Computed values

[BEEF-vdW] Ba4Sr6PdAu [Pmmm]: density of states within about 0.4 eV of the Fermi level = 1.108 states/eV per atom
[mBEEF] Co5Pb [Cmmm], spins ferromagnetic: density of states within about 0.4 eV of the Fermi level = 0.580 states/eV per atom, spin polarisation near the Fermi level = -39.55 %, largest spin moment on one atom = 1.696 μB
[rev-vdW-DF2] ordered Al3Te3.5Se0.5 [Pm], external pressure of 0.5 GPa: density of states within about 0.4 eV of the Fermi level = 0.207 states/eV per atom
[r2SCAN] W3MoCu2Ru10 [P4/mmm]: density of states within about 0.4 eV of the Fermi level = 0.884 states/eV per atom
[LDA] Hf4NbCrN6 [Amm2] (remark: doubtful: the run may have ended in a false, metastable or unconverged electronic or spin state): density of states within about 0.4 eV of the Fermi level = 0.543 states/eV per atom, largest spin moment on one atom = 0.000 μB
[HSE06] CeCuHf2N4 [Cmcm]: density of states within about 0.4 eV of the Fermi level = 0.102 states/eV per atom, spin polarisation near the Fermi level = 51.35 %, largest spin moment on one atom = 0.747 μB
[r2SCAN] LaMnNP [P4/nmm], spins antiparallel between neighbouring (110) planes: density of states within about 0.4 eV of the Fermi level = 0.409 states/eV per atom, largest spin moment on one atom = 1.920 μB, energy relative to the ferromagnetic start = 222.0 meV per Mn atom
[HSE06] Zn6InO8 [Fm-3m] (remark: doubtful: the average over energy may be far from the value at the Fermi level itself, and can even change the other way): density of states within about 0.4 eV of the Fermi level = 0.255 states/eV per atom
[r2SCAN] ZrMn3Pd12 [P4/mmm]: density of states within about 0.4 eV of the Fermi level = 0.671 states/eV per atom, spin polarisation near the Fermi level = -14.11 %, largest spin moment on one atom = 4.176 μB
[PBEsol] VNi3Se4 [P-42m]: density of states within about 0.4 eV of the Fermi level = 0.856 states/eV per atom, energy relative to the P-43m order = 101.8 meV/atom
[PBEsol+SOC] UCo2Si2 [Fmmm]: density of states within about 0.4 eV of the Fermi level = 1.567 states/eV per atom, largest spin moment on one atom = 0.990 μB, largest orbital moment on one atom, in size = 1.447 μB
[AM05] Sn4Zn2S3Se3 [C2/m], at 1.5 GPa: density of states within about 0.4 eV of the Fermi level = 0.112 states/eV per atom
[EV93] Ta8Nb2Pd [C2/m], +0.8% uniaxial strain along [010]: density of states within about 0.4 eV of the Fermi level = 0.971 states/eV per atom
[PBEsol] HfTaO4 [P4/nmm], at 5 GPa (remark: doubtful: the average over energy may be far from the value at the Fermi level itself, and can even change the other way): density of states within about 0.4 eV of the Fermi level = 0.643 states/eV per atom
[PBEsol] Sr2NiO3F [P4/nmm]: density of states within about 0.4 eV of the Fermi level = 0.315 states/eV per atom, spin polarisation near the Fermi level = 20.00 %, shear modulus (Hill average) = 54.19 GPa, Young's modulus (Hill average) = 140.3 GPa, elastic constant C11 = 200.1 GPa, elastic constant C12 = 80.77 GPa
[vdW-DF2] Cu4ZnHgSn2Se4Te4 [Amm2]: density of states within about 0.4 eV of the Fermi level = 0.203 states/eV per atom